LiAl2TaO6 (R-3, No. 148) was studied in HSE06, where its calculated energy gap equals 5.9 eV. Ta4Ir5P5 (I-4) (at 4 GPa) was studied in TASK, where its calculated energy gap equals 1.3 eV. tin carbide (P63/mmc, No. 194) was studied in GW (G0W0@r2SCAN), where its calculated energy gap equals 0.3 eV. Within r2SCANh+SOC, rubidium dibromoiodide (R-3m, No. 166) (uniaxial strain ∥ [0001]: +2.4%) is found to have a calculated energy gap of 2.7 eV. rocksalt beryllia was studied in PBE0, where its calculated energy gap equals 11.1 eV. Experiment gives BeO (adamantine) a band gap of 10.5 eV (300 K). Within MS-PBEl, U2CoS5 (C2/c, No. 15) (+4.5% equibiaxial strain in (001)) is found to have a calculated energy gap of 0.0 eV. HfPt2Se6 (C2/m, No. 12) was studied in MGGAC, where its calculated energy gap equals 1.0 eV. Within optPBE-vdW, Ta3Ru (P4/mmm) (-1.5% biaxial strain in the (001) plane) is found to have a calculated energy gap of 0.0 eV. RuCo3GeSi3 (R3) (-3% biaxial strain in the (0001) plane, other dimensions held) was studied in PBEsol, where its calculated energy gap equals 0.0 eV. Within LDA, Sc4Sb2GeP (P-3m1, No. 164) is found to have a calculated energy gap of 0.0 eV. Within HSE06, Na2AlFeO4 (P2/m, No. 10) is found to have a calculated energy gap of 3.4 eV. Within PBEsol, Rb2AgCuTe2 (P-6m2) (on the lattice of K2AgCuTe2) is found to have a calculated energy gap of 0.5 eV. Within PBE0, RbRhSe2 (R-3m) is found to have a calculated energy gap of 2.3 eV. Within LDA, CoInNi4 (Pm, No. 6) is found to have a calculated energy gap of 0.0 eV. K2Ge2F4ICl (Pm) was studied in SCAN, where its calculated energy gap equals 3.5 eV. Within TPSSh, hexagonal perovskite barium nickelate (+2% biaxial (11-20) strain at constant perpendicular cell length) is found to have a calculated energy gap of 2.6 eV. Within HSEsol, NbCoNiCu (Pmmm, No. 47) is found to have a calculated energy gap of 0.0 eV. Si2N2O (Cmc21) (+3.6% shear strain between [100] and [001]) was studied in M08-HX, where its calculated energy gap equals 8.3 eV. Within HSE06+D3(BJ), C6Al2Cl10N2Te4 (P-1, No. 2) is found to have a calculated energy gap of 0.8 eV. ScRhSnAl4 (P4/mmm) (+0.5% biaxial strain in the (100) plane) was studied in HSE06, where its calculated energy gap equals 0.0 eV. Cs4SnO4 (C2/m, No. 12) was studied in HSE06, where its calculated energy gap equals 2.7 eV. Within r2SCAN, C6H6Se4 (P21, No. 4) (under an applied pressure of 0.5 GPa) is found to have a calculated energy gap of 0.9 eV. TiSn2S6 (R-3, No. 148) was studied in HSE06+D3(BJ), where its calculated energy gap equals 0.8 eV. Within GW (G0W0@HSE06), Al2SnSe (I-42d) (at 4 GPa) is found to have a calculated energy gap of 1.7 eV. Within r2SCAN, Sc3Ga2Al3P8 (Cmm2, No. 35) (-1.6% equibiaxial strain in (001)) is found to have a calculated energy gap of 1.1 eV. Within LDA, CaCrCoC2 (I-4m2, No. 119) (spin spiral with a rotation angle of 120°) is found to have a calculated energy gap of 0.0 eV. Within PBEsol+DMFT, Y2NiAl4Si2 (I4/mmm, No. 139) is found to have a calculated energy gap of 0.0 eV. Sr2IrRhZn4 (Amm2) (+3.38% shear strain between [001] and [100]) was studied in HSE06, where its calculated energy gap equals 0.0 eV. CdHg4Se3Te2 (Cm) was studied in r2SCAN, where its calculated energy gap equals 0.0 eV. Within TPSS, CoAu5In2Bi2 (P3m1, No. 156) (under an applied pressure of 2 GPa) is found to have a calculated energy gap of 0.0 eV. Within HSE06, CuAlSSe (C2, No. 5) is found to have a calculated energy gap of 2.7 eV. Within HISS, WOF4 (C2/c) (on the lattice of ReOF4) is found to have a calculated energy gap of 7.1 eV.